Calculated properties

WMoN2 (space group Pmm2), +1% uniaxial strain along [100] by revTPSS -> mean Fermi velocity 5.296 10⁵ m/s
IrNiGeSi (space group Pm), on the lattice of CoNiGeSi by LDA -> calculated band gap 0.0 eV
InGa3Se4 (space group P3m1), +1.2% uniaxial strain along [11-20] by PBE+D3(BJ) -> mean transverse strain -0.301 %
Li4AuCuSb2 (space group R3m) by optB88-vdW -> formation energy -0.5 eV/atom